Task: estimate the r²SCAN result for the (111) surface of MnIn$_{3}$ intermetallic (P4$_{2}$/mnm).
Answer: surface formation energy 0.65 J/m2

Task: estimate the r²SCAN result for the (112) surface of Ti$_{5}$Co intermetallic (Cmcm) (NM calculation).
Answer: surface formation energy 2.05 J/m2

Q: What does r2SCAN+rVV10 give for the (11-20) surface of In2TeS2 (R3m)?
A: The surface formation energy is 0.38 J/m2.

Q: What does r²SCAN give for the (0001) surface of FeCo$_{3}$Ni$_{3}$ intermetallic (R3m)?
A: The surface formation energy is 2.00 J/m2.

Task: estimate the r²SCAN result for indium orthovanadate-V(010) surface.
Answer: surface formation energy 0.67 J/m2

Q: What does r²SCAN give for the (112) surface of FePd$_{5}$As (iron palladium arsenide) (P4/mmm)?
A: The surface formation energy is 1.36 J/m2.

Task: estimate the r²SCAN result for the (211) surface of TaVMo intermetallic (Imma).
Answer: surface formation energy 3.16 J/m2

Task: estimate the r2SCAN+rVV10 result for the (010) surface of MgBe$_{2}$Se$_{3}$ (magnesium beryllium selenide) (Cc).
Answer: surface formation energy 0.65 J/m2

Q: What does r²SCAN give for the (310) surface of Ca3V2O8 (C2/m)?
A: The surface formation energy is 0.72 J/m2.

Task: estimate the r2SCAN+rVV10 result for CuSbAs$_{2}$(112) surface (I-42d).
Answer: surface formation energy 0.56 J/m2

Q: What does r²SCAN give for the (21-30) surface of TaCu$_{2}$ intermetallic (P6/mmm)?
A: The surface formation energy is 2.54 J/m2.

Q: What does r²SCAN give for the (211) surface of Y$_{3}$Ir$_{4}$Ge$_{13}$ (yttrium iridium germanide) (Pm-3n)?
A: The surface formation energy is 1.13 J/m2.